Computed values

compound & symmetry & functional & remark & mixing energy relative to MgZn$_4$O$_5$ and MgCd$_4$O$_5$ in the Cm structure [meV per atom] \\
\hline
MgZn$_2$Cd$_2$O$_5$ & Cm & PBE+D3 & doubtful: it includes the strain energy of another functional's geometry & 9.523 \\
MgZn$_3$CdO$_5$ & Cm & PBE+D3(BJ) & doubtful: it includes the strain energy of another functional's geometry & 6.940 \\